formula	symmetry	case	theory	remark	result
D024 Pt3Ti	P63/mmc	zinc at the platinum position (Zn_Pt) (site 2 of 2), sublattice concentration 1/24	HSE06	-	N(E) within ~0.4 eV of E_F 0.315 states/eV per atom
TaMo3S6Se2	P-6m2	-	MVS	-	N(E) within ~0.4 eV of E_F 0.171 states/eV per atom
CaLaSe2	I41/amd	-	LDA	-	N(E) within ~0.4 eV of E_F 0.341 states/eV per atom
tetragonal InSn3Te4 (indium tin telluride)	P4/mmm	neutral tellurium monovacancy (V_Te) (next to 6 Sn), cell size N_atoms = 32	r2SCAN	doubtful	N(E) within ~0.4 eV of E_F 0.278 states/eV per atom
hexagonal Mn3Cu4Ge2 (manganese copper germanide)	P-62m	-	HSE06	-	N(E) within ~0.4 eV of E_F 0.243 states/eV per atom; spin polarization near E_F -13.36 %; maximum site-projected spin moment 3.905 μB
orthorhombic Ca-Pd-Bi compound CaPd3Bi	Imma	neutral antisite palladium on the bismuth sublattice (Pd_Bi), cell size N_atoms = 30	r2SCAN+SOC	-	N(E) within ~0.4 eV of E_F 0.476 states/eV per atom
monoclinic Cu4Ge2SSeTe4	Cm	-	optPBE-vdW	-	N(E) within ~0.4 eV of E_F 0.310 states/eV per atom
monoclinic Se3Sn6Te2	C2	-	AM05	-	N(E) within ~0.4 eV of E_F 0.387 states/eV per atom
rhombohedral Sc-Ru-Ni-Ga compound Sc4Ru2NiGa	R-3m	titanium at the scandium position (Ti_Sc) (next to 3 Ga, 1 Ni, 4 Ru and 6 Sc), sublattice concentration 1/16	r2SCAN+rVV10	-	N(E) within ~0.4 eV of E_F 0.487 states/eV per atom
tetragonal Hf-Ru-Pd-Ga compound HfRuPdGa	I-4m2	neutral hydrogen in an interstitial position (H_i), cell size N_atoms = 32	r2SCAN	-	N(E) within ~0.4 eV of E_F 0.302 states/eV per atom
hexagonal Ag-In compound Ag2In	P-62m	cadmium at the indium position (Cd_In) (site 1 of 2), sublattice concentration 1/9	HSE06	doubtful: the k-mesh, or the interpolation on it, may be too coarse	N(E) within ~0.4 eV of E_F 0.223 states/eV per atom
orthorhombic Y3AlC3 (yttrium aluminum carbide)	Pmma	-	r2SCAN+rVV10	-	N(E) within ~0.4 eV of E_F 0.288 states/eV per atom
rhombohedral Y-Sc-Pd-Sn compound YScPd4Sn2	R-3m	antimony at the tin position (Sb_Sn), sublattice concentration 1/8	PBEsol	-	N(E) within ~0.4 eV of E_F 0.481 states/eV per atom
hexagonal titanium(IV) telluride	P63mc	neutral tellurium monovacancy (V_Te) (site 2 of 2), cell size N_atoms = 24	r2SCAN+D3(BJ)	-	N(E) within ~0.4 eV of E_F 0.603 states/eV per atom
cubic Np-Al compound NpAl2	Fd-3m	neutral nitrogen in an interstitial position (N_i), cell size N_atoms = 24	TASK	doubtful: the cells may be in different spin or electronic states, so their differences needn't come from the stated change	N(E) within ~0.4 eV of E_F 0.977 states/eV per atom; spin polarization near E_F 52.09 %; total magnetic moment per cell 30.88 μB; maximum site-projected spin moment 3.924 μB
tetragonal Fe-Co-Ni compound Fe4Co4Ni5	I4/m	-	HSE06	-	N(E) within ~0.4 eV of E_F 0.250 states/eV per atom; spin polarization near E_F -16.04 %; maximum site-projected spin moment 3.334 μB